Computed values

Rh–Xe pair (neutral atoms, isolated), head-on impact, CM-frame energies, lowest electronic state obtained
functional: scalar-relativistic PBE0
remark: not checked against measurements
minimum internuclear distance at a collision energy of 1000 eV: 0.720 Å
minimum internuclear distance at a collision energy of 3000 eV: 0.520 Å

N–Kr pair (neutral atoms, isolated), head-on impact, CM-frame energies, lowest electronic state obtained
functional: scalar-relativistic PBE0
remark: not checked against measurements
minimum internuclear distance at a collision energy of 1 eV: 2.212 Å
minimum internuclear distance at a collision energy of 3 eV: 1.721 Å
minimum internuclear distance at a collision energy of 10 eV: 1.317 Å
minimum internuclear distance at a collision energy of 30 eV: 1.081 Å
minimum internuclear distance at a collision energy of 100 eV: 0.841 Å
minimum internuclear distance at a collision energy of 300 eV: 0.615 Å

F–V pair (neutral atoms, isolated), head-on impact, CM-frame energies, lowest electronic state obtained
functional: scalar-relativistic PBE0
remark: not checked against measurements
minimum internuclear distance at a collision energy of 1 eV: 1.302 Å
minimum internuclear distance at a collision energy of 3 eV: 1.256 Å
minimum internuclear distance at a collision energy of 10 eV: 1.146 Å
minimum internuclear distance at a collision energy of 30 eV: 0.979 Å
minimum internuclear distance at a collision energy of 100 eV: 0.752 Å
minimum internuclear distance at a collision energy of 300 eV: 0.567 Å

an isolated pair of neutral Ca and Sc atoms, lowest electronic state found, head-on collision, by centre-of-mass energy
functional: scalar-relativistic LDA
remark: not checked against measurements
minimum internuclear distance at a collision energy of 1 eV: 1.982 Å
minimum internuclear distance at a collision energy of 3 eV: 1.784 Å
minimum internuclear distance at a collision energy of 10 eV: 1.516 Å
minimum internuclear distance at a collision energy of 30 eV: 1.252 Å
minimum internuclear distance at a collision energy of 100 eV: 0.948 Å
minimum internuclear distance at a collision energy of 300 eV: 0.714 Å

an isolated pair of neutral Li and I atoms, lowest electronic state found, head-on collision, by centre-of-mass energy
functional: scalar-relativistic ωB97M-V
remark: not checked against measurements
minimum internuclear distance at a collision energy of 1 eV: 1.629 Å
minimum internuclear distance at a collision energy of 3 eV: 1.540 Å
minimum internuclear distance at a collision energy of 10 eV: 1.344 Å
minimum internuclear distance at a collision energy of 30 eV: 1.069 Å
minimum internuclear distance at a collision energy of 100 eV: 0.773 Å
minimum internuclear distance at a collision energy of 300 eV: 0.547 Å

an isolated pair of neutral He and Ru atoms, lowest electronic state found, head-on collision, by centre-of-mass energy
functional: scalar-relativistic MP2
remark: not checked against measurements; less sure, as one determinant describes the pair poorly
minimum internuclear distance at a collision energy of 3000 eV: 0.1505 Å

Ar–Te pair (neutral atoms, isolated), head-on impact, CM-frame energies, lowest electronic state obtained
functional: scalar-relativistic PBE0
remark: not checked against measurements
minimum internuclear distance at a collision energy of 1 eV: 2.555 Å
minimum internuclear distance at a collision energy of 3 eV: 2.067 Å
minimum internuclear distance at a collision energy of 10 eV: 1.732 Å
minimum internuclear distance at a collision energy of 30 eV: 1.452 Å
minimum internuclear distance at a collision energy of 100 eV: 1.141 Å
minimum internuclear distance at a collision energy of 300 eV: 0.852 Å

B–As pair (neutral atoms, isolated), head-on impact, CM-frame energies, lowest electronic state obtained
functional: scalar-relativistic LDA
remark: not checked against measurements
minimum internuclear distance at a collision energy of 1 eV: 1.346 Å
minimum internuclear distance at a collision energy of 3 eV: 1.293 Å
minimum internuclear distance at a collision energy of 10 eV: 1.168 Å
minimum internuclear distance at a collision energy of 30 eV: 0.982 Å
minimum internuclear distance at a collision energy of 100 eV: 0.730 Å
minimum internuclear distance at a collision energy of 300 eV: 0.530 Å

P–Ga pair (neutral atoms, isolated), head-on impact, CM-frame energies, lowest electronic state obtained
functional: scalar-relativistic CCSD(T)
remark: not checked against measurements
minimum internuclear distance at a collision energy of 1000 eV: 0.4843 Å
minimum internuclear distance at a collision energy of 3000 eV: 0.3221 Å

O–Mo pair (neutral atoms, isolated), head-on impact, CM-frame energies, lowest electronic state obtained
functional: scalar-relativistic Hartree-Fock
remark: not checked against measurements
minimum internuclear distance at a collision energy of 1 eV: 1.435 Å
minimum internuclear distance at a collision energy of 3 eV: 1.369 Å
minimum internuclear distance at a collision energy of 10 eV: 1.219 Å
minimum internuclear distance at a collision energy of 30 eV: 1.041 Å
minimum internuclear distance at a collision energy of 100 eV: 0.832 Å
minimum internuclear distance at a collision energy of 300 eV: 0.646 Å

B–C pair (neutral atoms, isolated), head-on impact, CM-frame energies, lowest electronic state obtained
functional: scalar-relativistic CCSD(T)
remark: not checked against measurements
minimum internuclear distance at a collision energy of 3000 eV: 0.0878 Å

Tc–I pair (neutral atoms, isolated), head-on impact, CM-frame energies, lowest electronic state obtained
functional: scalar-relativistic CCSD(T)
remark: not checked against measurements
minimum internuclear distance at a collision energy of 1 eV: 2.011 Å
minimum internuclear distance at a collision energy of 3 eV: 1.923 Å
minimum internuclear distance at a collision energy of 10 eV: 1.750 Å
minimum internuclear distance at a collision energy of 30 eV: 1.526 Å
minimum internuclear distance at a collision energy of 100 eV: 1.241 Å
minimum internuclear distance at a collision energy of 300 eV: 0.974 Å